Relaxed structures from a DFT study of an SnS-type monolayer of GeS; at -2% strain along the armchair axis with the other axis held

They can include metastable forms, forms that only their symmetry keeps from distorting, and reference structures, such as a clean host or a free molecule. Many lattices were held, and may come from another functional.

A free-standing sheet (2 Ge and 2 S atoms), relaxed in r2SCAN+rVV10:
4
Lattice="4.504 0 0 0 3.5349 0 0 0 17" pbc="T T F"
S 1.258 0 7.017
Ge 2.626 1.767 7.938
Ge 0.036 0 9.062
S 1.404 1.767 9.983

A free-standing sheet (2 Ge and 2 S atoms), relaxed in r2SCAN:
4
Lattice="4.5963 0 0 0 3.5353 0 0 0 17" pbc="T T F"
S 1.288 0 7.022
Ge 2.663 1.768 7.938
Ge 0.053 0 9.062
S 1.428 1.768 9.978

A free-standing sheet (2 Ge and 2 S atoms), relaxed in PBEsol:
4
Lattice="3.9508 0 0 0 3.7362 0 0 0 17" pbc="T T F"
S 1.076 0 6.982
Ge 2.359 1.868 7.881
Ge 3.927 0 9.119
S 1.258 1.868 10.018

A free-standing sheet (2 Ge and 2 S atoms), relaxed in LDA:
4
Lattice="3.8853 0 0 0 3.7149 0 0 0 17" pbc="T T F"
S 1.046 0 6.992
Ge 2.33 1.857 7.865
Ge 3.851 0 9.135
S 1.25 1.857 10.008
